Computed values

ordered Hf0.5Zr0.5O2 in P21, Pd_Zr center, alloy with an ordered atomic arrangement / DFT-r2SCAN (remark: this charge state isn't settled) / nearest-neighbour Pd–O distance, charge state +4 1.95 Å / Pd dopant offset from the lattice site at q = +4 0.49 Å / nearest-neighbour Pd–O distance, charge state -2 2.01 Å / Pd dopant offset from the lattice site at q = -2 0.31 Å